{"compound": "Sn₃AgLa₅", "space_group": "P6₃/mcm, hexagonal", "method": "r2SCAN", "shear modulus [GPa]": 27.8, "Young's modulus [GPa]": 70.9, "Poisson ratio": 0.28, "density [g/cm³]": 6.71, "hydrostatic bulk modulus [GPa]": 51.7, "universal anisotropy index": 0.10}
{"compound": "ZnCu₂Ba", "space_group": "R3̄m, rhombohedral", "method": "r2SCAN", "interband ε2 (3 eV)": 4.6, "interband ε2 (5 eV)": 3.2}